formula, symmetry, case, functional, remark, electron band mass [m_e]
Al2InGa3AsN5, P3, -, DFT-PBE, -, 0.17
Hg3Mg3Se5S, P31m, -, DFT-PBEsol, -, 0.05
YSi2TaO8, I-4m2, -, DFT-PBE, -, 2.04
BiSbSe2Te, R3m, -, optB88-vdW, -, 0.12
InGa2Al2As4P, Cm, -, WC, -, 0.06
TiGeSi2N4O2, P1, -, revPBE, doubtful, 1.44
Be2I3Br, Cm, -, PBE+D3(BJ), -, 0.90
BaSrZrTiO6, F-43m, -, DFT-PBE, -, 0.61
WSSe, Cm, -, PBE+D3(BJ), doubtful, 0.49
Li8Se3S, Pm-3m, -, WC, -, 0.37
LiCuS, P42/mmc, -, PBE+D3, -, 0.13
Tl4O3, P21/m, "two-dimensional crystal, 1 monolayer", rev-vdW-DF2, -, 0.30
WTeS, C2/m, -, DFT-PBE, doubtful, 0.50
WMoTe4, C2/m, "two-dimensional crystal, N = 3 layers", DFT-PBE, doubtful, 0.48
Na2AgCu3Cl6, P31m, -, PBE+D4, -, 0.29
Rb4SeS, P4/mmm, -, optB88-vdW, -, 0.31